Calculated properties

## Cs$_4$AgBr$_3$ (Cmmm, no. 65)
HSE results
calculated band gap: 2.6 eV